Simulation summary

r²SCAN run on orthorhombic Mn2Ni2H (Cmce, #64) finished: magnetization M = 0.00 μB/atom
r2SCAN+U run on orthorhombic ZnF2 (Pbcn, #60) finished: magnetization M = 0.00 μB/atom